Calculations on gaseous VH(OEt)3 (name: triethoxohydridovanadium) with G0W0@ωB97X-D3(BJ)//ωB97X-D3(BJ) (remark: not checked against measurements) yield a binding energy of occupied level 7, counted from the highest, with levels of like energy grouped of 11.2 eV, a binding energy of occupied level 8, counted from the highest, with levels of like energy grouped of 11.6 eV, a binding energy of occupied level 9, counted from the highest, with levels of like energy grouped of 11.7 eV, a binding energy of occupied level 10, counted from the highest, with levels of like energy grouped of 13.4 eV, a binding energy of occupied level 11, counted from the highest, with levels of like energy grouped of 13.6 eV and a binding energy of occupied level 12, counted from the highest, with levels of like energy grouped of 14.3 eV.
Calculations on gaseous GaMe(tBu) (name: (tert-butyl)(methyl)gallium) with G0W0@ωB97X-D3(BJ)//ωB97X-D3(BJ) (remark: not checked against measurements) yield a binding energy of occupied level 7, counted from the highest, with levels of like energy grouped of 13.1 eV, a binding energy of occupied level 8, counted from the highest, with levels of like energy grouped of 13.6 eV, a binding energy of occupied level 9, counted from the highest, with levels of like energy grouped of 13.9 eV, a binding energy of occupied level 10, counted from the highest, with levels of like energy grouped of 15.0 eV, a binding energy of occupied level 11, counted from the highest, with levels of like energy grouped of 15.7 eV and a binding energy of occupied level 12, counted from the highest, with levels of like energy grouped of 17.9 eV.
Calculations on gaseous MoCl5(NMe3) (name: pentachloro(trimethylamine)molybdenum) with G0W0@ωB97X-D3(BJ)//ωB97X-D3(BJ) (remark: not checked against measurements) yield a binding energy of occupied level 7, counted from the highest, with levels of like energy grouped of 11.2 eV, a binding energy of occupied level 8, counted from the highest, with levels of like energy grouped of 12.1 eV, a binding energy of occupied level 9, counted from the highest, with levels of like energy grouped of 12.4 eV, a binding energy of occupied level 10, counted from the highest, with levels of like energy grouped of 12.7 eV, a binding energy of occupied level 11, counted from the highest, with levels of like energy grouped of 13.2 eV and a binding energy of occupied level 12, counted from the highest, with levels of like energy grouped of 13.3 eV.
Calculations on gaseous CF3COMe (name: 1,1,1-trifluoroacetone) with G0W0@ωB97X-D3(BJ)//ωB97X-D3(BJ) yield a binding energy of occupied level 7, counted from the highest, with levels of like energy grouped of 16.5 eV, a binding energy of occupied level 8, counted from the highest, with levels of like energy grouped of 17.3 eV, a binding energy of occupied level 9, counted from the highest, with levels of like energy grouped of 17.4 eV and a binding energy of occupied level 10, counted from the highest, with levels of like energy grouped of 18.3 eV.
Calculations on gaseous Zr(OMe)3(SMe) (name: (methanethiolato)trimethoxozirconium) with G0W0@ωB97X-D3(BJ)//ωB97X-D3(BJ) (remark: not checked against measurements) yield a binding energy of occupied level 7, counted from the highest, with levels of like energy grouped of 12.2 eV, a binding energy of occupied level 8, counted from the highest, with levels of like energy grouped of 14.7 eV, a binding energy of occupied level 9, counted from the highest, with levels of like energy grouped of 15.2 eV, a binding energy of occupied level 10, counted from the highest, with levels of like energy grouped of 15.4 eV, a binding energy of occupied level 11, counted from the highest, with levels of like energy grouped of 15.5 eV and a binding energy of occupied level 12, counted from the highest, with levels of like energy grouped of 19.3 eV.
With G0W0@ωB97X-D3(BJ)//ωB97X-D3(BJ), we obtain for gaseous RhMeCl (name: chloro(methyl)rhodium) (remark: not checked against measurements) a binding energy of occupied level 7, counted from the highest, with levels of like energy grouped of 11.2 eV, a binding energy of occupied level 8, counted from the highest, with levels of like energy grouped of 11.4 eV, a binding energy of occupied level 9, counted from the highest, with levels of like energy grouped of 11.5 eV, a binding energy of occupied level 10, counted from the highest, with levels of like energy grouped of 11.6 eV, a binding energy of occupied level 11, counted from the highest, with levels of like energy grouped of 11.9 eV and a binding energy of occupied level 12, counted from the highest, with levels of like energy grouped of 12.1 eV.
With G0W0@ωB97X-D3(BJ)//ωB97X-D3(BJ), we obtain for gaseous BH2(NEtMe) (name: (ethylmethylamino)borane) a binding energy of occupied level 7, counted from the highest, with levels of like energy grouped of 15.4 eV, a binding energy of occupied level 8, counted from the highest, with levels of like energy grouped of 15.4 eV, a binding energy of occupied level 9, counted from the highest, with levels of like energy grouped of 16.3 eV and a binding energy of occupied level 10, counted from the highest, with levels of like energy grouped of 17.7 eV.
Calculations on gaseous ScEt2(NH2) (name: amidodiethylscandium) with G0W0@ωB97X-D3(BJ)//ωB97X-D3(BJ) (remark: not checked against measurements) yield a binding energy of occupied level 7, counted from the highest, with levels of like energy grouped of 12.9 eV, a binding energy of occupied level 8, counted from the highest, with levels of like energy grouped of 14.6 eV, a binding energy of occupied level 9, counted from the highest, with levels of like energy grouped of 15.1 eV, a binding energy of occupied level 10, counted from the highest, with levels of like energy grouped of 15.1 eV, a binding energy of occupied level 11, counted from the highest, with levels of like energy grouped of 15.4 eV and a binding energy of occupied level 12, counted from the highest, with levels of like energy grouped of 15.4 eV.
Calculations on gaseous SiMe2(NEtMe) (name: (ethylmethylamido)dimethylsilicon) with G0W0@ωB97X-D3(BJ)//ωB97X-D3(BJ) (remark: not checked against measurements) yield a binding energy of occupied level 7, counted from the highest, with levels of like energy grouped of 12.5 eV, a binding energy of occupied level 8, counted from the highest, with levels of like energy grouped of 13.2 eV, a binding energy of occupied level 9, counted from the highest, with levels of like energy grouped of 13.5 eV, a binding energy of occupied level 10, counted from the highest, with levels of like energy grouped of 13.8 eV, a binding energy of occupied level 11, counted from the highest, with levels of like energy grouped of 14.1 eV and a binding energy of occupied level 12, counted from the highest, with levels of like energy grouped of 14.3 eV.
Calculations on gaseous SnHI2 (name: hydridodiiodotin) with G0W0@ωB97X-D3(BJ)//ωB97X-D3(BJ) (remark: not checked against measurements) yield a binding energy of occupied level 7, counted from the highest, with levels of like energy grouped of 11.7 eV, a binding energy of occupied level 8, counted from the highest, with levels of like energy grouped of 12.3 eV, a binding energy of occupied level 9, counted from the highest, with levels of like energy grouped of 15.7 eV, a binding energy of occupied level 10, counted from the highest, with levels of like energy grouped of 16.3 eV, a binding energy of occupied level 11, counted from the highest, with levels of like energy grouped of 21.0 eV and a binding energy of occupied level 12, counted from the highest, with levels of like energy grouped of 21.5 eV.
Calculations on gaseous CFCl3 (name: trichlorofluoromethane) with G0W0@ωB97X-D3(BJ)//ωB97X-D3(BJ) yield a binding energy of occupied level 7, counted from the highest, with levels of like energy grouped of 18.7 eV.
Calculations on gaseous RuO3F (name: fluorotrioxoruthenium) with G0W0@ωB97X-D3(BJ)//ωB97X-D3(BJ) (remark: not checked against measurements) yield a binding energy of occupied level 7, counted from the highest, with levels of like energy grouped of 14.9 eV, a binding energy of occupied level 8, counted from the highest, with levels of like energy grouped of 15.0 eV, a binding energy of occupied level 9, counted from the highest, with levels of like energy grouped of 16.8 eV, a binding energy of occupied level 10, counted from the highest, with levels of like energy grouped of 17.4 eV, a binding energy of occupied level 11, counted from the highest, with levels of like energy grouped of 17.5 eV and a binding energy of occupied level 12, counted from the highest, with levels of like energy grouped of 17.8 eV.
With G0W0@ωB97X-D3(BJ)//ωB97X-D3(BJ), we obtain for gaseous CF3CH=CF2 (name: 1,1,3,3,3-pentafluoropropene) a binding energy of occupied level 7, counted from the highest, with levels of like energy grouped of 17.1 eV, a binding energy of occupied level 8, counted from the highest, with levels of like energy grouped of 18.2 eV and a binding energy of occupied level 9, counted from the highest, with levels of like energy grouped of 19.1 eV.
With G0W0@ωB97X-D3(BJ)//ωB97X-D3(BJ), we obtain for gaseous GaH(OiPr) (name: hydrido(isopropoxo)gallium) (remark: not checked against measurements) a binding energy of occupied level 7, counted from the highest, with levels of like energy grouped of 12.9 eV, a binding energy of occupied level 8, counted from the highest, with levels of like energy grouped of 13.1 eV, a binding energy of occupied level 9, counted from the highest, with levels of like energy grouped of 14.0 eV, a binding energy of occupied level 10, counted from the highest, with levels of like energy grouped of 14.2 eV, a binding energy of occupied level 11, counted from the highest, with levels of like energy grouped of 14.5 eV and a binding energy of occupied level 12, counted from the highest, with levels of like energy grouped of 14.8 eV.